Q: What does transition-state theory on rev-vdW-DF2//r2SCAN+rVV10 give for the reaction O-H* + MoO2Cl2 → O-MoO2Cl* + HCl at a full inhibitor layer of butylphosphonic acid (bound by BuPO3H2 + OH* → PC4H10O3* + H2O; 1.4 per nm²), less one molecule per cell, on a-WO$_3$ with 4.1 OH/nm² (W native oxide model) (1.46 nm² cell, gas at 10 Pa) (remark: not checked against measurements; a lower path may exist; from a constrained structure, not a true saddle; one patch of a glass that a learned potential made; the constraint may raise the top; with estimated vibrations)?
A: The log10 of net reaction events per site per second at 250 °C, disregarding competing reactions is -1.5, the log10 of net reaction events per site per second at 400 °C, disregarding competing reactions is -1.4 and the log10 of net reaction events per site per second at 550 °C, disregarding competing reactions is -1.2.

Task: estimate the transition-state theory on r2SCAN+rVV10 result for the reaction O-H* + MoO2Cl2 → O-MoO2Cl* + HCl at a full inhibitor layer of 3-hexyne (bound by hexyne + H* → C6H11*; 2.8 per nm²) on wz-CoO(0001) with 5.7 bridging OH nm⁻², as a model of the native oxide on cobalt (1.40 nm² cell, gas at 10 Pa) (remark: not checked against measurements; a higher saddle may lie on the way; an unconfirmed saddle; the separated products may be too high; with estimated vibrations).
Answer: log10 of net reaction events per site per second at 250 °C, disregarding competing reactions -7.8, log10 of net reaction events per site per second at 400 °C, disregarding competing reactions -6.2 and log10 of net reaction events per site per second at 550 °C, disregarding competing reactions -5.1

Q: What does transition-state theory on optB88-vdW//r2SCAN+rVV10 give for the reaction MoH(C5H5)2* + H2 → MoH2(C5H5)* + CpH on a-HfO$_2$ at 6.7 OH nm⁻² with surface-bound O-MoH(C$_5$H$_5$)$_2$* from the Cp2MoH2 + O-H* step with H$_2$ elimination (1.19 nm² cell, gas at 10 Pa) (remark: not checked against measurements; a lower path may exist; one patch of a glass that a learned potential made; the reference surface relaxed to a lower form; with estimated vibrations)?
A: The log10 of net reaction events per site per second at 150 °C, disregarding competing reactions is -15.5, the log10 of net reaction events per site per second at 250 °C, disregarding competing reactions is -11.8, the log10 of net reaction events per site per second at 350 °C, disregarding competing reactions is -9.2 and the log10 of net reaction events per site per second at 450 °C, disregarding competing reactions is -7.3.

Q: What does transition-state theory on rev-vdW-DF2//r2SCAN+rVV10 give for the reaction Co(CO)3(NO) → O* + C3CoNO3* on Co (0001), bare (0.84 nm² cell, gas at 10 Pa) (remark: this method missed its lab check on sticking probabilities; with estimated vibrations)?
A: The log10 of net reaction events per site per second at 150 °C, disregarding competing reactions is 4.3, the log10 of net reaction events per site per second at 250 °C, disregarding competing reactions is 4.2, the log10 of net reaction events per site per second at 350 °C, disregarding competing reactions is 4.2 and the log10 of net reaction events per site per second at 450 °C, disregarding competing reactions is 4.2.

Q: What does transition-state theory on ωB97M-V//r2SCAN+rVV10 give for the reaction Mo(CO)2(NO)* + H2 → Mo(CO)(NO)(H2)* + CO on methylated amorphous SiO2 (a model of SiOCH), with 2.8 Si-CH3 and 1.4 OH per nm², carrying the product of O-H* + Mo(MeCp)(CO)2(NO) → O-Mo(CO)2(NO)* + MeCpH (1.45 nm² cell, gas at 10 Pa) (remark: not checked against measurements; a lower path may exist; one patch of a glass that a learned potential made; the slab may have a lower form)?
A: The log10 of net reaction events per site per second at 150 °C, disregarding competing reactions is -14.8, the log10 of net reaction events per site per second at 250 °C, disregarding competing reactions is -11.3, the log10 of net reaction events per site per second at 350 °C, disregarding competing reactions is -8.9 and the log10 of net reaction events per site per second at 450 °C, disregarding competing reactions is -7.1.

Task: estimate the transition-state theory on optB88-vdW//r2SCAN+rVV10 result for the reaction Ru(tmm)(CO)3 → Ru(tmm)(CO)2* + CO* (Ru(tmm)(CO)3 = tricarbonyl(trimethylenemethane)ruthenium) on Cu (110), bare (1.08 nm² cell, gas at 10 Pa) (remark: r2SCAN+rVV10 missed its lab check on sticking probabilities; a higher saddle may lie on the way; the adsorbed molecule has a nearly broken bond; the product can fall back, so it assumes a further step that takes 1 s; with estimated vibrations).
Answer: log10 of net reaction events per site per second at 150 °C, disregarding competing reactions -7.1, log10 of net reaction events per site per second at 250 °C, disregarding competing reactions -5.5, log10 of net reaction events per site per second at 350 °C, disregarding competing reactions -4.5 and log10 of net reaction events per site per second at 450 °C, disregarding competing reactions -4.1

Task: estimate the transition-state theory on optB88-vdW//r2SCAN+rVV10 result for the reaction Si(nPr)(OMe)3 → C6H15O3Si* + H* (by C-H scission, with the H going to the surface's N; Si(nPr)(OMe)3 = trimethoxy(propyl)silane) on bare cubic TaN(100), distorted (1.54 nm² cell, gas at 10 Pa) (remark: r2SCAN+rVV10 missed its lab check on sticking probabilities; a structure isn't fully relaxed; its electronic state is in doubt; the ideal slab's distortion is peculiar to this cell; the product can fall back, so it assumes a further step that takes 1 s; with estimated vibrations).
Answer: log10 of net reaction events per site per second at 150 °C, disregarding competing reactions -7.8, log10 of net reaction events per site per second at 250 °C, disregarding competing reactions -6.6, log10 of net reaction events per site per second at 350 °C, disregarding competing reactions -5.8 and log10 of net reaction events per site per second at 450 °C, disregarding competing reactions -5.2

Task: estimate the transition-state theory on optB88-vdW//r2SCAN+rVV10 result for the reaction Ru(EtCp)2 → C14H17Ru* + H* (by C-H scission; Ru(EtCp)2 = bis(ethylcyclopentadienyl)ruthenium) at a full inhibitor layer of butanethiol (bound by BuSH → C4H9S* + H*; 2.5 per nm²) on bare TiC(100) (1.21 nm² cell, gas at 10 Pa) (remark: not checked against measurements; an unconfirmed saddle; the product can fall back, so it assumes a further step that takes 1 s; with estimated vibrations).
Answer: log10 of net reaction events per site per second at 150 °C, disregarding competing reactions -19.9, log10 of net reaction events per site per second at 250 °C, disregarding competing reactions -18.6 and log10 of net reaction events per site per second at 350 °C, disregarding competing reactions -17.8

Task: estimate the transition-state theory on r2SCAN+rVV10 result for the reaction O-H* + Ru(EtCp)2 → O-Ru(EtCp)* + EtCpH (Ru(EtCp)2 = bis(ethylcyclopentadienyl)ruthenium) at a full inhibitor layer of ethanol (bound by EtOH + OH* → C2H5O* + H2O; 3.4 per nm²), less one molecule per cell, on amorphous MoO3 with 4.1 OH per nm² (a model of molybdenum's native oxide) (1.46 nm² cell, gas at 10 Pa) (remark: not checked against measurements; a structure isn't fully relaxed; from a constrained structure, not a true saddle; one patch of a glass that a learned potential made; the adsorbed precursor is ionized, so this holds only at about one per cell; with estimated vibrations).
Answer: log10 of net reaction events per site per second at 150 °C, disregarding competing reactions -7.9, log10 of net reaction events per site per second at 250 °C, disregarding competing reactions -6.5 and log10 of net reaction events per site per second at 350 °C, disregarding competing reactions -5.6

Task: estimate the transition-state theory on optB88-vdW//r2SCAN+rVV10 result for the reaction Hf(NMe2)4 → C8H23HfN4* + H* (by C-H scission, on the surface's metal atoms; Hf(NMe2)4 = tetrakis(dimethylamido)hafnium) on bare tetragonal W$_2$N(001) in the β-Mo$_2$N structure (1.46 nm² cell, gas at 10 Pa) (remark: r2SCAN+rVV10 missed its lab check on sticking probabilities; its electronic state is in doubt; the slab has a lower form).
Answer: log10 of net reaction events per site per second at 150 °C, disregarding competing reactions 4.1, log10 of net reaction events per site per second at 250 °C, disregarding competing reactions 4.1, log10 of net reaction events per site per second at 350 °C, disregarding competing reactions 4.0 and log10 of net reaction events per site per second at 450 °C, disregarding competing reactions 4.0

Task: estimate the transition-state theory on rev-vdW-DF2//r2SCAN+rVV10 result for the reaction Ru(C6H6)* + H2 → Ru(H2)* + C6H6 (with the co-reactant's H-H bond parted) on hydroxylated monoclinic ZrO2(-111), with 4.5 bridging OH per nm², carrying the product of Ru(C6H6)(chd) → Ru(C6H6)* + chd (1.33 nm² cell, gas at 10 Pa) (remark: not checked against measurements; a lower path may exist; the adsorbed product is no minimum).
Answer: log10 of net reaction events per site per second at 150 °C, disregarding competing reactions -11.3, log10 of net reaction events per site per second at 250 °C, disregarding competing reactions -7.9, log10 of net reaction events per site per second at 350 °C, disregarding competing reactions -5.7 and log10 of net reaction events per site per second at 450 °C, disregarding competing reactions -4.1

Task: estimate the transition-state theory on HSE06-D3(BJ)//r2SCAN+rVV10 result for the reaction [C4H9S]* + MoO2Cl2 → Cl* + [C4H9S]MoO2Cl at a full inhibitor layer of butanethiol (bound by BuSH + OH* → C4H9S* + H2O; 5.5 per nm²), less one molecule per cell, on hydroxylated (0001) surface of wurtzite ZnO with 5.6 bridging OH groups per nm² (1.44 nm² cell, gas at 10 Pa) (remark: not checked against measurements; from a constrained structure, not a true saddle; in the adsorbed product the ligand only bridges to the surface; other bonds change too; the polar slab has an unscreened field; the separated products may be too high; the top may be a constrained point on the way into the layer; with estimated vibrations).
Answer: log10 of net reaction events per site per second at 250 °C, disregarding competing reactions -4.3, log10 of net reaction events per site per second at 400 °C, disregarding competing reactions -3.7 and log10 of net reaction events per site per second at 550 °C, disregarding competing reactions -3.3

Task: estimate the transition-state theory on optB88-vdW//r2SCAN+rVV10 result for the reaction RuO4 → RuO3* + O* at a full inhibitor layer of diethyl sulfide (bound by Et2S → C2H5S* + C2H5*; 2.2 per nm²) on clean TiN(100) (1.78 nm² cell, gas at 10 Pa) (remark: not checked against measurements; an unconfirmed saddle; its electronic state is in doubt; other bonds change too; with estimated vibrations).
Answer: log10 of net reaction events per site per second at 150 °C, disregarding competing reactions 4.3, log10 of net reaction events per site per second at 250 °C, disregarding competing reactions 4.2 and log10 of net reaction events per site per second at 350 °C, disregarding competing reactions 4.2

Q: What does transition-state theory on r2SCAN+rVV10 give for the reaction [C8H17O3P]H* + RuO4 → [C8H17O3P]ORuO2(OH)* at a full inhibitor layer of octylphosphonic acid (bound by OctPO3H2 → PC8H18O3* + ½ H2; 5.7 per nm²) on Ru (0001), bare (1.57 nm² cell, gas at 10 Pa) (remark: not checked against measurements; with estimated vibrations)?
A: The log10 of net reaction events per site per second at 150 °C, disregarding competing reactions is -6.1, the log10 of net reaction events per site per second at 250 °C, disregarding competing reactions is -5.1 and the log10 of net reaction events per site per second at 350 °C, disregarding competing reactions is -4.3.

Task: estimate the transition-state theory on optB88-vdW//r2SCAN+rVV10 result for the reaction [C4H9S]* + MoCl5 → Cl* + [C4H9S]MoCl4 at a full inhibitor layer of butanethiol (bound by BuSH → C4H9S* + ½ H2; 5.0 per nm²) on Mo(110) with a (2×1) overlayer of 0.5 ML O in threefold hollow sites (1.82 nm² cell, gas at 10 Pa) (remark: not checked against measurements; an unconfirmed saddle; each molecule is taken to wait as the bound ion; the adsorbed precursor is ionized, so this holds only at about one per cell; the separated products may be too high; with estimated vibrations).
Answer: log10 of net reaction events per site per second at 250 °C, disregarding competing reactions -4.0, log10 of net reaction events per site per second at 400 °C, disregarding competing reactions -2.5 and log10 of net reaction events per site per second at 550 °C, disregarding competing reactions -2.1

Q: What does transition-state theory on r2SCAN+rVV10 give for the reaction N-H* + Hf(MeCp)2Me(OMe) → N-Hf(MeCp)2(OMe)* + CH4 (Hf(MeCp)2Me(OMe) = methoxo(methyl)bis(methylcyclopentadienyl)hafnium) on Si(100)-(2×1), with one NH2 and one H on each dimer, and every NH2 on the same side of the row (1.18 nm² cell, gas at 10 Pa) (remark: this method missed its lab check on sticking probabilities; crowded by its periodic images)?
A: The log10 of net reaction events per site per second at 150 °C, disregarding competing reactions is -7.4, the log10 of net reaction events per site per second at 250 °C, disregarding competing reactions is -6.8, the log10 of net reaction events per site per second at 350 °C, disregarding competing reactions is -6.3 and the log10 of net reaction events per site per second at 450 °C, disregarding competing reactions is -6.0.

Task: estimate the transition-state theory on rev-vdW-DF2//r2SCAN+rVV10 result for the reaction [C8H17S]* + MoCl5 → Cl* + [C8H17S]MoCl4* at a full inhibitor layer of 1-octanethiol (bound by OctSH → C8H17S* + ½ H2; 6.1 per nm²), less one molecule per cell, on W (110), bare (1.48 nm² cell, gas at 10 Pa) (remark: not checked against measurements; from a constrained structure, not a true saddle; the adsorbed precursor is ionized, so this holds only at about one per cell; the separated products may be too high; the top may be a constrained point on the way into the layer; with estimated vibrations).
Answer: log10 of net reaction events per site per second at 250 °C, disregarding competing reactions -1.6, log10 of net reaction events per site per second at 400 °C, disregarding competing reactions -1.4 and log10 of net reaction events per site per second at 550 °C, disregarding competing reactions -1.3

Q: What does transition-state theory on rev-vdW-DF2//r2SCAN+rVV10 give for the reaction Ru(tmm)(CO)3 → Ru(tmm)(CO)2* + CO* (Ru(tmm)(CO)3 = tricarbonyl(trimethylenemethane)ruthenium) at a full inhibitor layer of (dimethylamino)trimethylsilane (bound by SiMe3(NMe2) → SiC5H14N* + H*; 2.7 per nm²), less one molecule per cell, on bare CoSi2(111), ending in a Si-Co-Si trilayer (1.10 nm² cell, gas at 10 Pa) (remark: not checked against measurements; from a constrained structure, not a true saddle; the top may be a constrained point on the way into the layer; with estimated vibrations)?
A: The log10 of net reaction events per site per second at 150 °C, disregarding competing reactions is -10.9, the log10 of net reaction events per site per second at 250 °C, disregarding competing reactions is -9.1 and the log10 of net reaction events per site per second at 350 °C, disregarding competing reactions is -7.9.

Q: What does transition-state theory on HSE06-D3(BJ)//r2SCAN+rVV10 give for the reaction Ru(PhEt)(Et-chd) → Ru(PhEt)* + Et-chd (Ru(PhEt)(Et-chd) = (1-ethyl-1,4-cyclohexadiene)(ethylbenzene)ruthenium) on Al$_2$O$_3$ (amorphous, bare surface) (1.11 nm² cell, gas at 10 Pa) (remark: r2SCAN+rVV10 missed its lab check on sticking probabilities; a higher saddle may lie on the way; a lower path may exist; crowded by its periodic images; includes a rearrangement of the surface; one patch of a glass that a learned potential made; the saddle may be that of another motion)?
A: The log10 of net reaction events per site per second at 150 °C, disregarding competing reactions is -5.3, the log10 of net reaction events per site per second at 250 °C, disregarding competing reactions is -1.3, the log10 of net reaction events per site per second at 350 °C, disregarding competing reactions is 1.1 and the log10 of net reaction events per site per second at 450 °C, disregarding competing reactions is 1.3.

Task: estimate the transition-state theory on rev-vdW-DF2//r2SCAN+rVV10 result for the reaction HfCl4 → HfCl3* + Cl* at a full inhibitor layer of 3-hexyne (bound by hexyne + H* → C6H11*; 2.8 per nm²) on Cu$_2$O(100) with a bridging OH density of 5.6 nm⁻², as a model of the native oxide on Cu (1.43 nm² cell, gas at 10 Pa) (remark: not checked against measurements; from a constrained structure, not a true saddle; in the adsorbed product the ligand only bridges to the surface; no saddle was found; the product can fall back, so it assumes a further step that takes 1 s; with estimated vibrations).
Answer: log10 of net reaction events per site per second at 150 °C, disregarding competing reactions -0.5, log10 of net reaction events per site per second at 250 °C, disregarding competing reactions -2.8 and log10 of net reaction events per site per second at 350 °C, disregarding competing reactions -4.3

Task: estimate the transition-state theory on optB88-vdW//r2SCAN+rVV10 result for the reaction Ru(EtCp)2 → Ru(EtCp)* + EtCp* (Ru(EtCp)2 = bis(ethylcyclopentadienyl)ruthenium) on bare NiAl(110) (0.92 nm² cell, gas at 10 Pa) (remark: r2SCAN+rVV10 missed its lab check on sticking probabilities; a lower path may exist; crowded by its periodic images; the product can fall back, so it assumes a further step that takes 1 s; with estimated vibrations).
Answer: log10 of net reaction events per site per second at 150 °C, disregarding competing reactions -9.9, log10 of net reaction events per site per second at 250 °C, disregarding competing reactions -9.6, log10 of net reaction events per site per second at 350 °C, disregarding competing reactions -10.2 and log10 of net reaction events per site per second at 450 °C, disregarding competing reactions -10.6

Task: estimate the transition-state theory on rev-vdW-DF2//r2SCAN+rVV10 result for the reaction Ge-H* + Hf(NMe2)4 → Ge-NMe2* + HfH(NMe2)3 (Hf(NMe2)4 = tetrakis(dimethylamido)hafnium) on Ge(100)-2×1:H, with a single H on every dimer atom (1.28 nm² cell, gas at 10 Pa) (remark: this method missed its lab check on sticking probabilities; a lower path may exist; with estimated vibrations).
Answer: log10 of net reaction events per site per second at 150 °C, disregarding competing reactions -8.4, log10 of net reaction events per site per second at 250 °C, disregarding competing reactions -7.3, log10 of net reaction events per site per second at 350 °C, disregarding competing reactions -6.5 and log10 of net reaction events per site per second at 450 °C, disregarding competing reactions -5.9

Task: estimate the transition-state theory on r2SCAN+rVV10 result for the reaction MoO(OH)(acac)2* + H2 → (MoO(OH)(acac)2·H2)* (with its H-H bond parted) on AlN(0001), with NH2 on three in four of the top Al atoms and NH3 on the rest, carrying the product of N-H* + MoO2(acac)2 → N-MoO(OH)(acac)2* (1.00 nm² cell, gas at 10 Pa) (remark: not checked against measurements; its electronic state is in doubt; the path was followed in a higher electronic state; the polar slab has an unscreened field; the precursor's own reaction is doubtful; the product can fall back, so it assumes a further step that takes 1 s; the reference surface relaxed to a lower form; with estimated vibrations).
Answer: log10 of net reaction events per site per second at 150 °C, disregarding competing reactions -14.7, log10 of net reaction events per site per second at 250 °C, disregarding competing reactions -12.1, log10 of net reaction events per site per second at 350 °C, disregarding competing reactions -11.7 and log10 of net reaction events per site per second at 450 °C, disregarding competing reactions -11.5

Task: estimate the transition-state theory on rev-vdW-DF2//r2SCAN+rVV10 result for the reaction O-H* + Hf(OtBu)4 → O-Hf(OtBu)3* + tBuOH (Hf(OtBu)4 = tetrakis(tert-butoxo)hafnium) on 4H-SiC(0001), with one OH on each top Si atom (1.80 nm² cell, gas at 10 Pa) (remark: this method missed its lab check on sticking probabilities; on the hexagonally stacked one of this polytype's two terraces).
Answer: log10 of net reaction events per site per second at 150 °C, disregarding competing reactions -6.8, log10 of net reaction events per site per second at 250 °C, disregarding competing reactions -6.9, log10 of net reaction events per site per second at 350 °C, disregarding competing reactions -6.9 and log10 of net reaction events per site per second at 450 °C, disregarding competing reactions -6.9

Q: What does transition-state theory on optB88-vdW//r2SCAN+rVV10 give for the reaction Ge-H* + SiCl4 → Ge-Cl* + SiHCl3 on (2×1)-reconstructed Si$_{0.5}$Ge$_{0.5}$(100) with each dimer atom capped by one H (1.22 nm² cell, gas at 10 Pa) (remark: r2SCAN+rVV10 missed its lab check on sticking probabilities; one random arrangement of the alloy)?
A: The log10 of net reaction events per site per second at 150 °C, disregarding competing reactions is -11.6, the log10 of net reaction events per site per second at 250 °C, disregarding competing reactions is -9.3, the log10 of net reaction events per site per second at 350 °C, disregarding competing reactions is -7.7 and the log10 of net reaction events per site per second at 450 °C, disregarding competing reactions is -6.5.

Task: estimate the transition-state theory on optB88-vdW//r2SCAN+rVV10 result for the reaction MoCl5 → MoCl4* + Cl* at a full inhibitor layer of ethanol (bound by EtOH → C2H5O* + H*; 5.1 per nm²) on bare TiSi$_2$ (C54) (001) (1.57 nm² cell, gas at 10 Pa) (remark: not checked against measurements; from a constrained structure, not a true saddle; the adsorbed precursor is ionized, so this holds only at about one per cell; the inhibitors move aside, over an unknown barrier; the product can fall back, so it assumes a further step that takes 1 s; the slab has a lower form; the top may be a constrained point on the way into the layer; with estimated vibrations).
Answer: log10 of net reaction events per site per second at 250 °C, disregarding competing reactions 1.0, log10 of net reaction events per site per second at 400 °C, disregarding competing reactions -2.1 and log10 of net reaction events per site per second at 550 °C, disregarding competing reactions -4.1

Q: What does transition-state theory on rev-vdW-DF2//r2SCAN+rVV10 give for the reaction [C4H9S]* + Hf(NMe2)4 → NMe2* + [C4H9S]Hf(NMe2)3 (Hf(NMe2)4 = tetrakis(dimethylamido)hafnium) at a full inhibitor layer of butanethiol (bound by BuSH → C4H9S* + ½ H2; 7.0 per nm²) on Rh (111), bare (0.99 nm² cell, gas at 10 Pa) (remark: not checked against measurements; a surface atom is drawn up, over an unknown barrier; an inhibitor lifts off the surface, over an unknown barrier; from a constrained structure, not a true saddle; its electronic state is in doubt; r2SCAN+rVV10's magnetism here may be an artefact; the final products' energy is unknown; with estimated vibrations)?
A: The log10 of net reaction events per site per second at 150 °C, disregarding competing reactions is -45.1, the log10 of net reaction events per site per second at 250 °C, disregarding competing reactions is -37.8 and the log10 of net reaction events per site per second at 350 °C, disregarding competing reactions is -32.8.

Q: What does transition-state theory on ωB97M-V//r2SCAN+rVV10 give for the reaction Ru(cymene)(chd·H)* + H2 → Ru(chd·H)(H2)* + cymene (with the co-reactant's H-H bond parted) on amorphous Ta2O5 with 4.7 OH per nm², carrying the product of O-H* + Ru(cymene)(chd) → O-Ru(cymene)(chd·H)* (1.27 nm² cell, gas at 10 Pa) (remark: not checked against measurements; a lower path may exist; an approximate top, which may be no true saddle; an unconfirmed saddle; one patch of a glass that a learned potential made; the slab has a lower form; with estimated vibrations)?
A: The log10 of net reaction events per site per second at 150 °C, disregarding competing reactions is -11.8, the log10 of net reaction events per site per second at 250 °C, disregarding competing reactions is -8.9, the log10 of net reaction events per site per second at 350 °C, disregarding competing reactions is -7.0 and the log10 of net reaction events per site per second at 450 °C, disregarding competing reactions is -5.5.